Computed values

DFT (r2SCAN) gives AlMoB MAB phase (Cmcm, #63) a photon-energy span of the hyperbolic band of 0.04 eV, a chroma C* of 5, a color coordinate L* of 73, a CIELAB a* of -1, a yellowness (b*) of -5 and a lowest principal plasma energy of 1.78 eV.

DFT (r2SCAN) gives the Y-Mg-Ni compound YMgNi (Cmcm, #63) a photon-energy span of the hyperbolic band of 0.00 eV, a chroma C* of 2, a color coordinate L* of 84, a CIELAB a* of 1, a yellowness (b*) of 2 and a lowest principal plasma energy of 3.85 eV.

DFT (r2SCAN) gives PdAsS (P213) a photon-energy span of the hyperbolic band of 0.00 eV, a chroma C* of 10, a color coordinate L* of 69, a CIELAB a* of 9, a yellowness (b*) of -6 and a lowest principal plasma energy of 2.93 eV.

DFT (r2SCAN) predicts that the Ca-Mg-In compound CaMgIn4 (P4/mmm, #123) has a photon-energy span of the hyperbolic band of 0.00 eV, a chroma C* of 2, a color coordinate L* of 93, a CIELAB a* of -1, a yellowness (b*) of 2 and a lowest principal plasma energy of 5.73 eV.

r²SCAN+rVV10 predicts that C15 Rh2Lu (Fd-3m, #227) has a photon-energy span of the hyperbolic band of 0.00 eV, a chroma C* of 4, a color coordinate L* of 84, a CIELAB a* of 3, a yellowness (b*) of 3 and a lowest principal plasma energy of 3.85 eV.

DFT (r2SCAN) gives the nickel zinc phosphide Ni12Zn2P7 (R-3, #148) a photon-energy span of the hyperbolic band of 0.00 eV, a chroma C* of 7, a color coordinate L* of 72, a CIELAB a* of 0.00, a yellowness (b*) of 7 and a lowest principal plasma energy of 4.18 eV.

r²SCAN+rVV10 predicts that HfSiTe (P4/nmm, #129) has a photon-energy span of the hyperbolic band of 0.40 eV, a chroma C* of 6, a color coordinate L* of 66, a CIELAB a* of 2, a yellowness (b*) of -6 and a lowest principal plasma energy of 1.27 eV.

DFT (r2SCAN) gives the Li-Cu-Al compound LiCuAl2 (Cmmm, #65) a photon-energy span of the hyperbolic band of 0.00 eV, a chroma C* of 2, a color coordinate L* of 84, a CIELAB a* of 1, a yellowness (b*) of -2 and a lowest principal plasma energy of 2.51 eV.

DFT (r2SCAN) gives the yttrium palladium germanide Y2PdGe3 (P6/mmm, #191) a photon-energy span of the hyperbolic band of 0.00 eV, a chroma C* of 3, a color coordinate L* of 77, a CIELAB a* of 0.00, a yellowness (b*) of 3 and a lowest principal plasma energy of 3.27 eV.

DFT (r2SCAN) predicts that the barium niobium oxide Ba3Nb10O20 (P2/m, #10) has a photon-energy span of the hyperbolic band of 0.00 eV, a chroma C* of 12, a color coordinate L* of 61, a CIELAB a* of 1, a yellowness (b*) of 12 and a lowest principal plasma energy of 1.03 eV.

DFT (r2SCAN) gives hexagonal Pd2Ge (P-62m, #189) a photon-energy span of the hyperbolic band of 0.00 eV, a chroma C* of 5, a color coordinate L* of 81, a CIELAB a* of -5, a yellowness (b*) of 3 and a lowest principal plasma energy of 4.55 eV.

DFT (r2SCAN) predicts that the lithium thallium germanide Li2TlGe (Fm-3m, #225) has a photon-energy span of the hyperbolic band of 0.00 eV, a chroma C* of 1, a color coordinate L* of 94, a CIELAB a* of 0.00, a yellowness (b*) of 1 and a lowest principal plasma energy of 7.79 eV.

DFT (r2SCAN) predicts that Y3CSb (Pm-3m, #221) has a photon-energy span of the hyperbolic band of 0.00 eV, a chroma C* of 11, a color coordinate L* of 62, a CIELAB a* of 11, a yellowness (b*) of 2 and a lowest principal plasma energy of 4.49 eV.

r²SCAN+rVV10 predicts that the hafnium telluride Hf5Te4 (I4/m, #87) has a photon-energy span of the hyperbolic band of 0.00 eV, a chroma C* of 7, a color coordinate L* of 72, a CIELAB a* of 2, a yellowness (b*) of 7 and a lowest principal plasma energy of 2.72 eV.

DFT (r2SCAN) gives the niobium indium carbide Nb2In7C (R-3m, #166) a photon-energy span of the hyperbolic band of 0.00 eV, a chroma C* of 0.00, a color coordinate L* of 92, a CIELAB a* of 0.00, a yellowness (b*) of 0.00 and a lowest principal plasma energy of 3.60 eV.

DFT (r2SCAN) gives orthorhombic Cr2B a photon-energy span of the hyperbolic band of 0.00 eV, a chroma C* of 1, a color coordinate L* of 80, a CIELAB a* of 0.00, a yellowness (b*) of 0.00 and a solar absorptance of a flat surface of 40 %.

r²SCAN+rVV10 gives BaMgHgP (P4/nmm) a photon-energy span of the hyperbolic band of 0.07 eV, a chroma C* of 9, a color coordinate L* of 66, a CIELAB a* of -5, a yellowness (b*) of 8 and a lowest principal plasma energy of 0.86 eV.

r²SCAN+rVV10 predicts that the potassium titanium nickel telluride KTiNi5Te2 (P4/mmm, #123) has a photon-energy span of the hyperbolic band of 0.26 eV, a chroma C* of 7, a color coordinate L* of 73, a CIELAB a* of 4, a yellowness (b*) of -6 and a lowest principal plasma energy of 0.53 eV.

DFT (r2SCAN) predicts that the Mg-In-Ga compound Mg5InGa (C2/m, #12) has a photon-energy span of the hyperbolic band of 0.00 eV, a chroma C* of 2, a color coordinate L* of 90, a CIELAB a* of 1, a yellowness (b*) of -2 and a lowest principal plasma energy of 4.85 eV.

DFT (r2SCAN) predicts that D023 ZnCu3 has a photon-energy span of the hyperbolic band of 0.00 eV, a chroma C* of 23, a color coordinate L* of 91, a CIELAB a* of 2, a yellowness (b*) of 23 and a lowest principal plasma energy of 7.34 eV.

DFT (r2SCAN) predicts that the Pd-Zn-In compound Pd3ZnIn2 (P-3m1, #164) has a photon-energy span of the hyperbolic band of 0.00 eV, a chroma C* of 32, a color coordinate L* of 76, a CIELAB a* of 22, a yellowness (b*) of 22 and a lowest principal plasma energy of 7.94 eV.

DFT (r2SCAN) predicts that the scandium niobium aluminum carbide ScNb2AlC2 (P63/mmc, #194) has a photon-energy span of the hyperbolic band of 0.00 eV, a chroma C* of 10, a color coordinate L* of 75, a CIELAB a* of 0.00, a yellowness (b*) of 10 and a lowest principal plasma energy of 2.28 eV.

DFT (r2SCAN) gives the Nb-Pt compound NbPt (P4/mmm, #123) a photon-energy span of the hyperbolic band of 0.00 eV, a chroma C* of 6, a color coordinate L* of 83, a CIELAB a* of 0.00, a yellowness (b*) of 6 and a lowest principal plasma energy of 6.34 eV.

DFT (r2SCAN) predicts that the barium aluminum germanide BaAlGe (P-6m2, #187) has a photon-energy span of the hyperbolic band of 0.15 eV, a chroma C* of 9, a color coordinate L* of 70, a CIELAB a* of -2, a yellowness (b*) of 8 and a lowest principal plasma energy of 2.44 eV.

DFT (r2SCAN) predicts that the titanium tantalum carbide TiTa4C5 (I4/m, #87) has a photon-energy span of the hyperbolic band of 0.00 eV, a chroma C* of 17, a color coordinate L* of 70, a CIELAB a* of 9, a yellowness (b*) of 15 and a lowest principal plasma energy of 6.98 eV.

r²SCAN+D4 gives Bi2Ge3Te6 (R3m, #160) a photon-energy span of the hyperbolic band of 0.00 eV, a chroma C* of 4, a color coordinate L* of 86, a CIELAB a* of 0.00, a yellowness (b*) of -4 and a −ε′/ε″ (633 nm) of 0.00.

r²SCAN+rVV10 predicts that Ti2CH2 (P-3m1) has a photon-energy span of the hyperbolic band of 0.00 eV, a chroma C* of 10, a color coordinate L* of 75, a CIELAB a* of 0.00, a yellowness (b*) of 10 and a lowest principal plasma energy of 3.83 eV.

DFT (r2SCAN) predicts that ordered Mg1.5Hg0.5Pd (P4/mmm, #123) has a photon-energy span of the hyperbolic band of 0.00 eV, a chroma C* of 4, a color coordinate L* of 91, a CIELAB a* of -2, a yellowness (b*) of 4 and a lowest principal plasma energy of 6.64 eV.

r²SCAN+rVV10 predicts that HfTiCCl2 (P-3m1) has a photon-energy span of the hyperbolic band of 0.82 eV, a chroma C* of 25, a color coordinate L* of 63, a CIELAB a* of 13, a yellowness (b*) of 21 and a lowest principal plasma energy of 0.15 eV.

DFT (r2SCAN) gives the Mg-Pd-Sn compound MgPd2Sn (I4/mmm, #139) a photon-energy span of the hyperbolic band of 0.00 eV, a chroma C* of 18, a color coordinate L* of 75, a CIELAB a* of 4, a yellowness (b*) of 17 and a lowest principal plasma energy of 6.42 eV.

DFT (r2SCAN) predicts that the tantalum ruthenium phosphide TaRuP (Pnma, #62) has a photon-energy span of the hyperbolic band of 0.00 eV, a chroma C* of 2, a color coordinate L* of 79, a CIELAB a* of 1, a yellowness (b*) of 1 and a solar absorptance of a flat surface of 44 %.

DFT (r2SCAN) gives the Pd-Ga-Al compound PdGa2Al3 (I4cm, #108) a photon-energy span of the hyperbolic band of 0.00 eV, a chroma C* of 2, a color coordinate L* of 86, a CIELAB a* of 0.00, a yellowness (b*) of -2 and a lowest principal plasma energy of 3.16 eV.